rhombohedral Fr4 P2 Zn1 (#166) by PET-MAD-S 1.6 (machine-learned potential) -> polycrystalline shear modulus in the Voigt-Reuss-Hill approximation 7.16 GPa, modulus of elasticity (Hill average) 18.79 GPa, C11 28.63 GPa, C12 14.07 GPa, C13 8.01 GPa, C33 32.26 GPa
GaBAs2 (P-4m2) by PBEsol+D3(BJ) -> polycrystalline shear modulus in the Voigt-Reuss-Hill approximation 66.78 GPa, modulus of elasticity (Hill average) 164.6 GPa, C11 199.8 GPa, C12 31.88 GPa, C13 67.66 GPa
orthorhombic N6 O1 Sb4 (#58) by PBEsol -> polycrystalline shear modulus in the Voigt-Reuss-Hill approximation 20.18 GPa, modulus of elasticity (Hill average) 54.18 GPa, Voigt-Reuss-Hill Poisson ratio ν_VRH 0.342, polycrystalline longitudinal sound velocity 4.503 km s⁻¹, S-wave velocity of the polycrystalline material 2.205 km s⁻¹
orthorhombic Cu4 Zn3 (#71) by PET-OMAD-S (machine-learned potential) -> polycrystalline shear modulus in the Voigt-Reuss-Hill approximation 43.17 GPa, modulus of elasticity (Hill average) 116.4 GPa, Voigt-Reuss-Hill Poisson ratio ν_VRH 0.348, polycrystalline longitudinal sound velocity 4.589 km s⁻¹, S-wave velocity of the polycrystalline material 2.214 km s⁻¹, elastic Debye temperature θ_D 322.5 K
tetragonal Ga2 Mn5 Pb1 (#119) by PET-OMat-S (machine-learned potential) (remark: not the ground state) -> polycrystalline shear modulus in the Voigt-Reuss-Hill approximation 52.36 GPa, modulus of elasticity (Hill average) 125.6 GPa, highest Γ-point phonon frequency of the simulation cell 245.2 cm⁻¹, Voigt-Reuss-Hill Poisson ratio ν_VRH 0.200, polycrystalline longitudinal sound velocity 3.965 km s⁻¹, S-wave velocity of the polycrystalline material 2.429 km s⁻¹
Co4Fe3Ni (P-4m2) by MEAM (force field) -> polycrystalline shear modulus in the Voigt-Reuss-Hill approximation 69.95 GPa, modulus of elasticity (Hill average) 188.2 GPa, C11 247.5 GPa, C12 190.1 GPa, C13 172.7 GPa, C33 254.3 GPa
Sr3SnSe (Pm-3m) by LDA -> polycrystalline shear modulus in the Voigt-Reuss-Hill approximation 21.55 GPa, modulus of elasticity (Hill average) 54.13 GPa, C11 97.20 GPa, C12 6.81 GPa, C44 12.47 GPa, Voigt-Reuss-Hill Poisson ratio ν_VRH 0.256
cubic Fe1 Ga1 Mn1 Ti1 (#215) by MACE-MPA-0 (machine-learned potential) -> polycrystalline shear modulus in the Voigt-Reuss-Hill approximation 77.94 GPa, modulus of elasticity (Hill average) 196.0 GPa, C11 191.3 GPa, C12 106.3 GPa, C44 116.9 GPa, Voigt-Reuss-Hill Poisson ratio ν_VRH 0.257
NaAlSSe (R3m) by SevenNet-0 (machine-learned potential) -> polycrystalline shear modulus in the Voigt-Reuss-Hill approximation 30.12 GPa, modulus of elasticity (Hill average) 77.17 GPa, C11 110.8 GPa, C12 45.35 GPa, C13 29.46 GPa, C33 101.0 GPa
cubic Al1 Ir1 Mg1 Zr1 (#216) by MACE-MPA-0 (machine-learned potential) -> polycrystalline shear modulus in the Voigt-Reuss-Hill approximation 63.85 GPa, modulus of elasticity (Hill average) 168.8 GPa, C11 197.4 GPa, C12 137.6 GPa, C44 105.5 GPa, Voigt-Reuss-Hill Poisson ratio ν_VRH 0.322
IrNTe (P21/c) by PBEsol -> polycrystalline shear modulus in the Voigt-Reuss-Hill approximation 101.6 GPa, modulus of elasticity (Hill average) 260.5 GPa, Voigt-Reuss-Hill Poisson ratio ν_VRH 0.282, polycrystalline longitudinal sound velocity 5.264 km s⁻¹, S-wave velocity of the polycrystalline material 2.900 km s⁻¹, elastic Debye temperature θ_D 387.6 K
monoclinic Al2 In3 P1 Sb4 (#5) by MACE-MPA-0+D3(BJ) (machine-learned potential) -> polycrystalline shear modulus in the Voigt-Reuss-Hill approximation 21.51 GPa, modulus of elasticity (Hill average) 57.04 GPa, Voigt-Reuss-Hill Poisson ratio ν_VRH 0.326, empirically predicted hardness H_V 3.248 GPa, polycrystalline longitudinal sound velocity 4.046 km s⁻¹, S-wave velocity of the polycrystalline material 2.057 km s⁻¹